With r2SCAN+rVV10, we obtain for a surface W atom (bonded to 10 W, and to Si and Cl of the adsorbate; 0.1 Å above the adsorbate-free surface's top heavy atom) beside reacted SiCl2 (split into ClSi (on W) and Cl (on W)) on clean W(110) surface (surface coverage 0.88 nm⁻²) (remark: other products may be lower) a shortest W–W bond length of 2.71 angstrom, an upper end of the W–W bond-length range of 3.33 angstrom, a bond length between surface W and adsorbate Si of 2.46 angstrom and a bond length between surface W and adsorbate Cl of 2.58 angstrom.